First-principles data

1. Ga₃Pt₁₂Ge [P4/mmm]: DFT-r2SCAN mean Bader charge (Pt) -0.32 e, mean Bader charge (Ga) 0.99 e, mean Bader charge (Ge) 0.82 e
2. ZnBaOTe [P6₃mc]: r2SCAN+rVV10 mean Bader charge (Ba) 1.50 e, mean Bader charge (Zn) 0.78 e, mean Bader charge (O) -1.37 e, mean Bader charge (Te) -0.90 e
3. GaZn₁₄Mg [Amm2]: DFT-r2SCAN mean Bader charge (Mg) 1.57 e, mean Bader charge (Zn) -0.07 e, mean Bader charge (Ga) -0.52 e
4. Al₄Nb₅ [P6₃/mcm]: DFT-r2SCAN mean Bader charge (Nb) 0.16 e, mean Bader charge (Al) -0.20 e
5. AlZn₃Pt₄La₂ [P-4m2]: DFT-r2SCAN mean Bader charge (La) 1.67 e, mean Bader charge (Pt) -1.49 e, mean Bader charge (Zn) 0.29 e, mean Bader charge (Al) 1.76 e
6. HgLiRbF₆ [P312]: DFT-r2SCAN mean Bader charge (Rb) 0.94 e, mean Bader charge (Li) 0.92 e, mean Bader charge (Hg) 1.80 e, mean Bader charge (F) -0.61 e
7. Sn₃AgCa₂ [Cm]: DFT-r2SCAN mean Bader charge (Ca) 1.37 e, mean Bader charge (Ag) -0.66 e, mean Bader charge (Sn) -0.69 e
8. AuMoTi₂ [P4/mmm]: DFT-r2SCAN mean Bader charge (Ti) 1.25 e, mean Bader charge (Mo) -1.05 e, mean Bader charge (Au) -1.44 e
9. Cu₃Mn₄Y₂C₃ [C2/c]: DFT-r2SCAN mean Bader charge (Y) 1.72 e, mean Bader charge (Mn) 0.79 e, mean Bader charge (Cu) -0.64 e, mean Bader charge (C) -1.55 e
10. Ag₄MgLa₃ [P4/mmm]: DFT-r2SCAN mean Bader charge (La) 1.25 e, mean Bader charge (Mg) 1.45 e, mean Bader charge (Ag) -1.30 e
11. Cu5AuGe2 [I4/mmm]: DFT-r2SCAN mean Bader charge (Cu) 0.12 e, mean Bader charge (Au) -0.60 e, mean Bader charge (Ge) 0.00 e
12. Zn₂NiCa [Cmcm]: DFT-r2SCAN mean Bader charge (Ca) 1.36 e, mean Bader charge (Ni) -0.76 e, mean Bader charge (Zn) -0.30 e
13. C₂₄H₂₂CuN₄O₄ [P-1]: r2SCAN+rVV10 mean Bader charge (N) -0.87 e, mean Bader charge (H) 0.06 e, mean Bader charge (Cu) 1.24 e, mean Bader charge (C) 0.24 e, mean Bader charge (O) -1.20 e
14. InBa₃Se₄Br [I4/mcm]: r2SCAN+rVV10 mean Bader charge (Ba) 1.48 e, mean Bader charge (In) 1.14 e, mean Bader charge (Se) -1.19 e, mean Bader charge (Br) -0.81 e
15. Sr₄N₂S [Cmcm]: DFT-r2SCAN mean Bader charge (Sr) 1.39 e, mean Bader charge (N) -2.01 e, mean Bader charge (S) -1.55 e
16. InMoZr₆ [R-3]: DFT-r2SCAN mean Bader charge (Zr) 0.57 e, mean Bader charge (Mo) -1.91 e, mean Bader charge (In) -1.52 e
17. Y2Co2Si2C [C2/m]: DFT-r2SCAN mean Bader charge (Y) 1.70 e, mean Bader charge (Co) -0.36 e, mean Bader charge (Si) -0.66 e, mean Bader charge (C) -1.37 e
18. Ti2Pd2Zn3 [C2/m]: DFT-r2SCAN mean Bader charge (Ti) 1.44 e, mean Bader charge (Pd) -1.23 e, mean Bader charge (Zn) -0.14 e
19. tetraphosphorus heptoxide [P2₁/c]: r2SCAN+rVV10 mean Bader charge (P) 2.73 e, mean Bader charge (O) -1.56 e
20. PdTlLiO₄ [Imma]: DFT-r2SCAN mean Bader charge (Li) 0.92 e, mean Bader charge (Tl) 1.57 e, mean Bader charge (Pd) 1.49 e, mean Bader charge (O) -0.99 e
21. Y6SnGe2S3 [C2/m]: DFT-r2SCAN mean Bader charge (Y) 1.75 e, mean Bader charge (Sn) -1.79 e, mean Bader charge (Ge) -2.04 e, mean Bader charge (S) -1.55 e
22. Cr₂PdAg₂O₆ [C2/m]: r2SCAN+U mean Bader charge (Ag) 0.61 e, mean Bader charge (Pd) 1.44 e, mean Bader charge (Cr) 1.86 e, mean Bader charge (O) -1.06 e
23. C₁₄H₁₂InN₅O₈ [Aea2]: r2SCAN+rVV10 mean Bader charge (In) 2.00 e, mean Bader charge (C) 0.70 e, mean Bader charge (O) -1.24 e, mean Bader charge (N) -0.77 e, mean Bader charge (H) 0.17 e
24. C16H20Cl2FeMnN6O2 [P-1]: r2SCAN+rVV10 mean Bader charge (Mn) 1.51 e, mean Bader charge (Fe) 0.81 e, mean Bader charge (C) 0.22 e, mean Bader charge (O) -1.26 e, mean Bader charge (N) -1.00 e, mean Bader charge (H) 0.21 e